When Ni12AlP3 in P4/mmm (ε_biax = +0.8% in the (100) plane) is calculated with DFT (r2SCAN), the N(E) within ~0.4 eV of EF is 0.744 states/eV per atom, the strain-induced change in total energy is 1.233 meV per atom and the avg. in-plane stress (+ = tension) is 2.265 GPa. When NbSn2 in Fddd (+1.6% biaxial strain in (001), no Poisson relaxation) is calculated with SOGGA11, the N(E) within ~0.4 eV of EF is 0.549 states/eV per atom. We ran DFT-PBEsol on MnSe in Cmcm (in the unit cell of TiSe) and found that its N(E) within ~0.4 eV of EF is 0.928 states/eV per atom, its spin polarization P close to the Fermi level is -13.69 % and its highest spin magnetic moment among all atomic sites is 3.435 μ_B. When VSn4 in I-42m (-1% strain applied along the [100] axis) is calculated with DFT-PBEsol, the N(E) within ~0.4 eV of EF is 0.626 states/eV per atom, the strain-induced change in total energy is 0.577 meV per atom and the uniaxial stress (tension positive) is -0.443 GPa. We ran DFT-PBEsol on Cr2Ru3Rh3Zn4 in Pmmm and found that its N(E) within ~0.4 eV of EF is 0.921 states/eV per atom, its spin polarization P close to the Fermi level is 18.70 % and its highest spin magnetic moment among all atomic sites is 1.283 μ_B. When Nb4Ru4CN3 in Amm2 is calculated with HSEsol, the N(E) within ~0.4 eV of EF is 0.359 states/eV per atom. We ran r2SCAN+D3(BJ) on Sn4S4SeTe3 in P3m1 and found that its N(E) within ~0.4 eV of EF is 0.238 states/eV per atom. When cubic ScB12 (under 3 GPa) is calculated with WC, the N(E) within ~0.4 eV of EF is 0.079 states/eV per atom. When La4IrO7 in C2/m (-1.5% uniaxial strain along [010]) is calculated with DFT (r2SCAN), the N(E) within ~0.4 eV of EF is 0.158 states/eV per atom, the strain-induced change in total energy is 2.805 meV per atom and the uniaxial stress (tension positive) is -3.723 GPa. When GeNiSi in Pnma is calculated with TASK, the N(E) within ~0.4 eV of EF is 0.282 states/eV per atom. When W2RhNi8 in C2/m is calculated with DFT (r2SCAN), the N(E) within ~0.4 eV of EF is 0.929 states/eV per atom. We ran DFT (r2SCAN) on PdAuAl2 in C2/m and found that its N(E) within ~0.4 eV of EF is 0.308 states/eV per atom and its relative total energy (P-3m1 phase taken as zero) is -100.6 meV per atom. When Hf3ScGe4Sb4 in Fmm2 is calculated with SOGGA, the N(E) within ~0.4 eV of EF is 0.411 states/eV per atom. When CaMg2Hf9O3 in P-3m1 is calculated with DFT-PBEsol, the N(E) within ~0.4 eV of EF is 0.715 states/eV per atom. When FeCo (Pm-3m) is measured, the ordered moment is 2.9 μB (for Fe, ordered alloy, neutron diffraction and magnetometer). When B2 FeCo in Pm-3m is calculated with DFT-PBEsol, the N(E) within ~0.4 eV of EF is 0.896 states/eV per atom, the spin polarization P close to the Fermi level is -66.31 % and the highest spin magnetic moment among all atomic sites is 2.688 μ_B. When Ta6ZnAu in P4/mmm is calculated with DFT (r2SCAN), the N(E) within ~0.4 eV of EF is 0.764 states/eV per atom. We ran DFT-PBEsol on Fe2Rh5Ni in I4/mmm and found that its N(E) within ~0.4 eV of EF is 1.228 states/eV per atom and its highest spin magnetic moment among all atomic sites is 2.725 μ_B. When HfRhPb in Pnma is calculated with DFT-PBEsol, the N(E) within ~0.4 eV of EF is 0.554 states/eV per atom, the Hill-averaged shear modulus GH is 40.18 GPa, the E_VRH is 107.9 GPa, the νH is 0.343, the polycrystalline longitudinal elastic wave velocity vl is 3.497 km/s and the transverse elastic wave velocity in the polycrystal is 1.710 km/s. We ran r2SCAN-L on Sc9In2GaN3 in P-3m1 and found that its N(E) within ~0.4 eV of EF is 0.474 states/eV per atom. We ran MS2 on AuAg2Sn3 in P63/mmc and found that its N(E) within ~0.4 eV of EF is 0.355 states/eV per atom. When HfTiZr2Ta4Ge4 in P4mm (-1% strain applied along the [100] axis) is calculated with OFR2, the N(E) within ~0.4 eV of EF is 0.527 states/eV per atom. When Hf2TaWS8 in P3m1 is calculated with rSCAN, the N(E) within ~0.4 eV of EF is 0.300 states/eV per atom. We ran DFT (r2SCAN) on PdAgCuO4 in Imma (ε_biax = -0.5% in the (001) plane) and found that its N(E) within ~0.4 eV of EF is 0.429 states/eV per atom, its strain-induced change in total energy is 0.314 meV per atom and its avg. in-plane stress (+ = tension) is -0.684 GPa. When TaMnNiRh in I-4m2 (-0.75% uniaxial strain along [001]) is calculated with DFT (r2SCAN), the N(E) within ~0.4 eV of EF is 0.712 states/eV per atom and the highest spin magnetic moment among all atomic sites is 3.293 μ_B.